Calculated properties

GGA-PBEsol gives B2 CsCl (+1.5% biaxial strain in (111), no Poisson relaxation) a theoretical band gap of 5.07 eV. Experimentally, unstrained CsCl (Pm-3m) has a band gap of 8.3 eV.